According to LDA on r2SCAN+rVV10 geometries, a shorted capacitor of polar (Pca21) Hf0.5Zr0.5O2 (001) between W(110) electrodes (8 cation planes thick, ordered alloy, bcc W strained to fit the film, abrupt single-domain model, polarization counted from cubic fluorite, with Ta in place of all the outermost cations and 1/2 O added for each outermost cation at its top interface, polarized toward the top interface) (remark: not checked against measurements) has a shift of the top interface's electron barrier from the stoichiometric interface's of -0.58 eV.

At the LDA on r2SCAN+rVV10 geometries level, a shorted capacitor of polar (Pca21) Hf0.5Zr0.5O2 (111) between Ru(0001) electrodes (6 cation planes thick, ordered alloy, hcp Ru strained to fit the film, abrupt single-domain model, polarization counted from cubic fluorite, with 1/2 O added for each outermost cation at its top interface, polarized away from the top interface) (remark: not checked against measurements) shows a shift of the top interface's electron barrier from the stoichiometric interface's of 0.44 eV.

At the TASK on r2SCAN+rVV10 geometries level, a shorted capacitor of polar (Pca21) Hf0.5Zr0.5O2 (001) between Mo(110) electrodes (8 cation planes thick, ordered alloy, bcc Mo strained to fit the film, abrupt single-domain model, polarization counted from cubic fluorite, with Y in place of all the outermost cations and 1/2 O removed for each outermost cation at its top interface, polarized toward the top interface) (remark: not checked against measurements) shows a shift of the top interface's electron barrier from the stoichiometric interface's of -0.66 eV.